{"compound": "Al3Ti2", "space_group": "R-3m, #166", "system": "at the lattice parameters of Co2Al3", "method": "PBEsol", "c-axis resistivity–mean free path product [10⁻¹⁶ Ω m²]": 11.73}
{"compound": "Ta2NbN3", "space_group": "P-62m", "method": "PBE", "c-axis resistivity–mean free path product [10⁻¹⁶ Ω m²]": 34.08}
{"compound": "ZrHf2C2N", "space_group": "P3m1", "system": "on the lattice of TiHf2C2N", "method": "PBEsol", "c-axis resistivity–mean free path product [10⁻¹⁶ Ω m²]": 19.67}
{"compound": "AuBi", "space_group": "P4/mmm", "method": "PBE", "c-axis resistivity–mean free path product [10⁻¹⁶ Ω m²]": 8.958}
{"compound": "Ni2LuB2C", "space_group": "I4/mmm, #139", "method": "PBEsol", "c-axis resistivity–mean free path product [10⁻¹⁶ Ω m²]": 10.27}
{"compound": "Al3Cu2", "space_group": "P-3m1", "method": "PBEsol", "c-axis resistivity–mean free path product [10⁻¹⁶ Ω m²]": 14.39}
{"compound": "NiRu", "space_group": "P3m1, #156", "method": "PBE", "c-axis resistivity–mean free path product [10⁻¹⁶ Ω m²]": 8.357}
{"compound": "Ta2TiCN2", "space_group": "P-3m1, #164", "method": "PBEsol", "c-axis resistivity–mean free path product [10⁻¹⁶ Ω m²]": 6.113}
{"compound": "MoSi2C3", "space_group": "P3m1, #156", "method": "PBE", "c-axis resistivity–mean free path product [10⁻¹⁶ Ω m²]": 114.4}
{"compound": "ZrHfC2", "space_group": "P4/mmm, #123", "method": "PBE", "c-axis resistivity–mean free path product [10⁻¹⁶ Ω m²]": 28.65}
{"compound": "Ni2YP2", "space_group": "I4/mmm, #139", "method": "PBEsol", "c-axis resistivity–mean free path product [10⁻¹⁶ Ω m²]": 12.98}
{"compound": "MoVHfC2", "space_group": "R3m, #160", "system": "at the lattice parameters of TiVMoC2", "method": "PBE", "c-axis resistivity–mean free path product [10⁻¹⁶ Ω m²]": 15.68}